Simulation summary

Task: estimate the r2SCAN result for In₃AlSb₃As (R3m) (remark: doubtful).
Answer: conduction-band effective mass 0.04 m_0

Q: What does LDA give for Mg₂CaSrO₈ (P1̄)?
A: The conduction-band effective mass is 1.71 m_0.

Q: What does PBE+D3(BJ) give for a nanosheet of Bi₄Sb₂Se₃Te₆ (Cm) (2 monolayers)?
A: The conduction-band effective mass is 0.09 m_0.

Task: estimate the PBE result for Zr₄Ca₄S₇O₅ (P1) (remark: doubtful).
Answer: conduction-band effective mass 2.06 m_0